gaseous YCp2Br⁻, doublet, anion of: bromobis(cyclopentadienyl)yttrium by ωB97X-D3(BJ) → shortest centre–ligand Y–C bond distance 2.620 Å, max. central atom-ligand distance d(Y-C) 2.654 Å, Y-Br internuclear distance 2.731 Å, smallest Br–Y–Cp bond angle 111 °, ∠(Br–Y–Cp)_max 112 °, Cg–Y–Cg angle (Cg = Cp ring centroid) 132 °